DFT results

| crystal | symmetry | system | theory | remark | result |
|---|---|---|---|---|---|
| Zn0.375Cu0.625WO4 | P2/c | random alloy | r²SCAN | The cell didn't keep the structure that is given, since it was strained by 5%, so its values are those of a distorted form | mixing energy 5.5 meV/atom; interaction parameter 0.141 eV per shared site; net spin moment 0.00 μB/atom; density 7.82 g/cm³; volume above Vegard's law 0.2 % |
| Zn$_{0.25}$Mg$_{0.75}$SiN$_{2}$ | Pna2$_{1}$ | random solid solution | r²SCAN | - | mixing energy -0.7 meV/atom; interaction parameter -0.015 eV per shared site; density 3.58 g/cm³; volume above Vegard's law 0.0 % |
| CuRh$_{0.767}$In$_{0.233}$O$_{2}$ | R-3m | random solid solution | r²SCAN | - | mixing energy 3.5 meV/atom; interaction parameter 0.078 eV per shared site; density 6.89 g/cm³; volume above Vegard's law -0.1 % |
| Y$_{5}$Si$_{1.5}$Ga$_{1.5}$ | P6$_{3}$/mcm | random solid solution | r²SCAN | - | mixing energy -8.4 meV/atom; interaction parameter -0.089 eV per shared site; net spin moment 0.01 μB/atom; density 4.79 g/cm³; volume above Vegard's law -0.1 % |